Compound, Space group, Functional, Remark, Computed band gap [eV]
Rb2SmInI6, R3, r2SCAN+rVV10, 4f levels left out, 2.58
Ca3Al3SbSi2O14, P321, HSE06, -, 6.00
Ta2PdSe2S4, C2/m, HSE06, -, 0.40
CoTcO4Br, P-1, HSE06, -, 2.17